Computed values

Formula & Space group & Case & Theory & Remark & Result \\
\hline
beta-Ga$_{2}$O$_{3}$ & - & gallium-site molybdenum, global-minimum configuration found for each charge state & HSE06 hybrid DFT & not checked against measurements & lowest diagonal component of the elastic dipole tensor in its principal axes, for charge state +3 and a Fermi level at the valence band edge (positive if it swells the crystal) 6.1 eV; middle eigenvalue of the elastic dipole tensor, charge state +3, E$_{F}$ at the valence band maximum (positive for lattice expansion) 10.9 eV; highest principal component of the elastic dipole tensor, P$_{max}$ (charge state +3, Fermi level at the valence band maximum, positive for expansion of the host) 12.0 eV \\
two-atom system of uncharged C and Sc in free space & - & lowest-lying state found, unrestricted orbitals & scalar-relativistic r²SCAN & - & ⟨S**2⟩ at r = 1.4 Å 0.75; ⟨S**2⟩ at r = 1.5 Å 0.76 \\
the reaction H2* → 2 H* on Ru(10-15) precovered with 2.4 (EtCp) per nm² & - & 1.69 nm² cell & rev-vdW-DF2 & this method missed its lab check on clean surfaces' barriers; it may split as it lands & E$_{TS}$ − E$_{IS}$, with the adsorbed reactant as initial state 0.05 eV \\
InGaZnO$_{4}$ & P2/m & indium-site hafnium complexed with the gallium vacancy, ordered rows of Ga and Zn, -1 charge state, total spin 1/2, at the In site 6-fold coordinated by O (average 2.19 Å), near-C1 symmetry & r²SCAN on HSE06 geometries & - & net unpaired spin on all gallium atoms combined -0.01 electrons; net unpaired spin on all hafnium atoms combined 0.00 electrons; net unpaired spin on all indium atoms combined 0.00 electrons; net unpaired spin on all oxygen atoms combined 0.97 electrons; net unpaired spin on all zinc atoms combined 0.04 electrons \\
SiI$_{3}$CH$_{3}$* dissociation to CH$_{3}$* + SiI$_{3}$* on Mo$_{3}$Si(110)-Si & - & - & RPBE//rev-vdW-DF2 & not checked against measurements & surface reaction energy ΔE, each adsorbate in its own cell -0.31 eV \\
amorphous silicon oxycarbide with 9% C and no H (modelled as Si42C10O64) & - & reaction Si-C + NH3 → Si-NH2 + H-C of one molecule with one Si-C bond, at one 1.97 Å bond picked as typical, with the attacked Si bonded to 3 O and 1 C, and the leaving C to 4 Si at angles of 100°, 110° and 111° to the bond & r²SCAN+rVV10 & the glass is a bond-switching model; other bonds change too & zero-point energy correction to the pre-reaction complex energy (relative to the free gas and the empty glass) 0.19 eV; zero-point energy correction to the reaction energy (relative to the free gas and the empty glass) 0.18 eV \\
wurtzite AlN with Sc on an Al site and O on an N site, paired, at the 180° domain wall on (11$\bar{2}$0) & - & armchair wall between inversion domains, defect charge +1, coordinates (0.333, 0.667, 0) and (-0.333, 0.333, 0) referred to the nonpolar parent cell, one complex in 107 Å² of wall, propagation under a planar-wall constraint & r²SCAN on r²SCAN+rVV10 geometries & not checked against measurements; uncorrected for its images' field, which can attract the wall & highest overall energy barrier for domain-wall motion past the defect in the easier direction 2.200 eV; overall migration barrier of the domain wall past the defect in the harder direction 2.232 eV \\
reaction of adsorbed Al(CH$_{3}$)$_{2}$ with adsorbed WOF$_{4}$ to form adsorbed Al(CH$_{3}$)$_{2}$F and WOF$_{3}$ on W(110) & - & - & harmonic transition-state theory on r²SCAN+rVV10//rev-vdW-DF2 & the same calculation in rev-vdW-DF2 missed its lab check on barriers; a bond is so stretched that an adsorbate may be little more than its pieces; only an estimate, as no saddle converged & log10 of the reverse rate coefficient in s⁻¹ per surface site at 300 °C, for unit coverages of the reacting species 0.7 \\